compound, system, theory, remark, quadrupole coupling C_Q of ¹¹⁵In [MHz]
low-density a-InGaZnO4 (ρ = 5.53 g/cm³), "In atom (bonded to 5 O at 2.09 to 2.13 Å), pristine, quenched model 2", HSE06 on r2SCAN geometries, "such values missed their lab check, which had only other elements; a learned potential made the glass", 208